Q: What does r2SCAN give for an Ru-atom interstitial in amorphous SiCN:H film material with hydrogen concentration of 21 at.% (defect charge 0, energetically preferred site of each cell, arithmetic mean over cells) (remark: this method missed its lab check; the glass is a bond-switching model; the guest binds to a flaw of the glass in some cells)?
A: The shortest Ru–X distance (X = any atom) is 1.77 Å.